{"formula": "bare anatase TiO2(101)", "case": "reaction Ti* + HCOOH(g) → Ti(HCOO)* + H* (on O) at a top Ti atom (originally bonded to 5 O), 1.55 nm² cell", "xc": "HSE06-D3(BJ)//r2SCAN+rVV10", "remark": "not checked against measurements", "reaction energy of the ligand's uptake [eV]": -1.27}
{"formula": "amorphous-state GaF3", "case": "reaction GaCl2* + F* + SiCl4(g) → GaCl3* + SiFCl3(g) at a top Ga atom (originally bonded to 5 F), cell area 1.39 nm²", "xc": "r2SCAN+rVV10", "remark": "not checked against measurements; a state may be metastable; one site of one small amorphous model", "reaction energy of the ligand's uptake [eV]": -0.49}
{"formula": "α-AlF3(01-12) at its fivefold-coordinated site", "case": "reaction Al(NH2)* + F* + NH3(g) → Al(NH2)2* + HF(g) at a top Al atom (originally bonded to 5 F), cell area 1.92 nm²", "xc": "RPBE//r2SCAN+rVV10", "remark": "not checked against measurements", "reaction energy of the ligand's uptake [eV]": 1.13}
{"formula": "ZnF2 (110) surface", "case": "reaction ZnI* + F* + SiI4(g) → ZnI2* + SiFI3(g) at a top Zn atom (originally bonded to 5 F), cell area 1.65 nm²", "xc": "r2SCAN+rVV10", "remark": "not checked against measurements; a state may be metastable", "reaction energy of the ligand's uptake [eV]": -0.76}
{"formula": "fluorinated α-Al2O3(0001), with 10.2 F per nm²", "case": "reaction Al* + F* + HBr(g) → AlBr* + HF(g) at a top Al atom (originally bonded to 3 F and 3 O), in a rebuilt form of the surface, 1.37 nm² cell", "xc": "rev-vdW-DF2//r2SCAN+rVV10", "remark": "not checked against measurements; the starting site has a lower form; the surface has many rebuilt forms, and lower ones may exist", "reaction energy of the ligand's uptake [eV]": 0.26}
{"formula": "chlorinated monoclinic HfO2(-111) surface at a Cl coverage of 9.2 nm⁻²", "case": "reaction HfH3* + Cl* + H2(g) → HfH4* + HCl(g) at a top Hf atom (originally bonded to 4 O and 3 Cl), cell area 1.31 nm²", "xc": "r2SCAN+rVV10", "remark": "not checked against measurements; includes the strain of a crowded layer; may include a rearrangement of the surface", "reaction energy of the ligand's uptake [eV]": 1.90}
{"formula": "HfF4(100) plus one HfF4 unit", "case": "reaction Hf* + F* + Zn(C2H5)2(g) → Hf(C2H5)* + ZnF(C2H5)(g) at the added Hf atom (originally bonded to 6 F), cell area 1.52 nm²", "xc": "RPBE//r2SCAN+rVV10", "remark": "not checked against measurements", "reaction energy of the ligand's uptake [eV]": 1.18}
{"formula": "β-ZrF4 (-111) facet", "case": "reaction Zr(CH3)2* + F* + Al(CH3)3(g) → Zr(CH3)3* + AlF(CH3)2(g) at a top Zr atom (originally bonded to 6 F), cell area 1.80 nm²", "xc": "ωB97M-V//r2SCAN+rVV10", "remark": "not checked against measurements", "reaction energy of the ligand's uptake [eV]": 0.57}
{"formula": "fluorinated ZnO(10-10) in the wurtzite structure, 11.9×10¹⁴ F/cm²", "case": "reaction Zn* + F* + NH3(g) → Zn(NH2)* + HF(g) at a top Zn atom (originally bonded to 4 F and 1 O), cell area 1.34 nm²", "xc": "RPBE//r2SCAN+rVV10", "remark": "not checked against measurements; the surface is metastable, as it has a lower form", "reaction energy of the ligand's uptake [eV]": 0.02}
{"formula": "MgCl2(10-14)", "case": "reaction MgI* + Cl* + HI(g) → MgI2* + HCl(g) at a top Mg atom (originally bonded to 5 Cl), 1.56 nm² cell", "xc": "RPBE//r2SCAN+rVV10", "remark": "not checked against measurements", "reaction energy of the ligand's uptake [eV]": 0.30}
{"formula": "fluorinated (111) facet of bixbyite In2O3 carrying 3.4 F per square nanometre", "case": "reaction InH* + F* + H2(g) → InH2* + HF(g) at a top In atom (originally bonded to 3 O and 3 F), cell area 1.78 nm²", "xc": "ωB97M-V//r2SCAN+rVV10", "remark": "not checked against measurements; a state may be metastable", "reaction energy of the ligand's uptake [eV]": 1.61}
{"formula": "bare monoclinic HfO2(-111)", "case": "reaction Hf(CF3COO)3* + CF3COOH(g) → Hf(CF3COO)4* + H* (on O) at a top Hf atom (originally bonded to 6 O), 1.31 nm² cell", "xc": "HSE06-D3(BJ)//r2SCAN+rVV10", "remark": "not checked against measurements; a state may be metastable", "reaction energy of the ligand's uptake [eV]": -0.98}
{"formula": "YF3(010)", "case": "reaction Y(OCH3)2* + F* + CH3OH(g) → Y(OCH3)3* + HF(g) at a top Y atom (originally bonded to 8 F), 1.66 nm² cell", "xc": "RPBE//r2SCAN+rVV10", "remark": "not checked against measurements; a state may be metastable", "reaction energy of the ligand's uptake [eV]": 1.42}
{"formula": "bare β-Ga2O3(010)", "case": "reaction Ga* + Hacac(g) → Ga(acac)* + H* (on O) at a top Ga atom (originally bonded to 3 O), 1.37 nm² cell", "xc": "RPBE//r2SCAN+rVV10", "remark": "not checked against measurements; the surface is metastable, as it has a lower form", "reaction energy of the ligand's uptake [eV]": -1.70}
{"formula": "α-cristobalite SiO2(101) with 4.9 F per nm²", "case": "reaction Si* + F* + CH3SH(g) → Si(SCH3)* + HF(g) at a top Si atom (originally bonded to 3 O and 1 F), 1.63 nm² cell", "xc": "HSE06-D3(BJ)//r2SCAN+rVV10", "remark": "not checked against measurements", "reaction energy of the ligand's uptake [eV]": 0.67}
{"formula": "NiCl2(10-14)", "case": "reaction Ni(OH)* + Cl* + H2O(g) → Ni(OH)2* + HCl(g) at a top Ni atom (originally bonded to 5 Cl), 1.44 nm² cell", "xc": "RPBE//r2SCAN+rVV10", "remark": "not checked against measurements", "reaction energy of the ligand's uptake [eV]": 0.38}